DFT results

DFT (r2SCAN) predicts that Ge$_{3}$NbSn$_{2}$Th$_{3}$ (space group P6$_{3}$/mcm) has a magnetization M of 0.0 μB per atom. DFT (r2SCAN) predicts that Co$_{3}$Mg$_{2}$Si (space group R$\bar{3}$m) (remark: the magnetic order is undecided) has a magnetization M of 0.0 μB per atom. r2SCAN+U predicts that F$_{6}$FeSc (space group R$\bar{3}$) has a ρ of 3.19 g/cm³ and a ΔE vs. competing phases of 8 meV per atom. DFT (r2SCAN) predicts that VTeSe (space group P21/m) (remark: the magnetic order is undecided) has a magnetization M of 0.0 μB per atom. r2SCAN+rVV10 gives BrI$_{3}$Ta (space group C2/m) a formation energy from the elements of -0.6 eV per atom. r2SCAN+U predicts that NaGe2VO6 (space group C2/c) has a computed direct band gap of 1.75 eV. DFT-PBE gives Cl$_{6}$Na$_{2}$Ni (space group Fm$\bar{3}$m) a formation energy from the elements of -1.0 eV per atom. DFT-PBE gives BCr$_{5}$Si$_{3}$ (space group P6$_{3}$/mcm) a bulk elastic modulus of 208 GPa. DFT-PBE gives CoO2H (space group P63/mmc) a ρ of 4.89 g/cm³, a ΔE vs. competing phases of 7 meV per atom and a cohesive energy per atom of 4.42 eV per atom. Experimentally, it has a density of 4.912 g/cm³ (heterogenite, calculated from X-ray cell). DFT (r2SCAN) predicts that KAlSiO4 (space group P31c) has a magnetization M of 0.0 μB per atom. DFT (r2SCAN) predicts that Dion–Jacobson perovskite Nb$_{3}$O$_{10}$RbSr$_{2}$ has a ρ of 4.93 g/cm³, a ΔE vs. competing phases of -5 meV per atom and a cohesive energy per atom of 6.31 eV per atom. r2SCAN+U predicts that U5O13 (space group Pmmm) has a mean atomic volume of 18 Å3/atom. r2SCAN+U gives F$_{9}$V$_{2}$ (space group P1) a mean atomic volume of 13 Å3/atom. DFT (r2SCAN) gives BaIn$_{2}$Se$_{4}$ (space group P4/nbm) a magnetization M of 0.0 μB per atom. DFT-PBE gives GeTiZr (space group I4/mmm) a magnetization M of 0.1 μB per atom. DFT-PBE predicts that marcasite iron(II) disulfide (ISPIN = 1) has a ρ of 4.90 g/cm³ and a cohesive energy per atom of 4.21 eV per atom. In experiments on FeS2 (marcasite, Pnnm), the density is 4.89 g/cm³ (specific gravity) and the cohesive energy is 3.92 eV per atom.